According to SevenNet-0 (machine-learned potential), trigonal TiMo2SiC4 in P3m1, #156 (remark: doubtful: it relaxed to a cell whose proportions differ from the given one's by over 8%) has a lowest ω_opt(Γ) (< 0 if imaginary) of 33.76 cm^-1.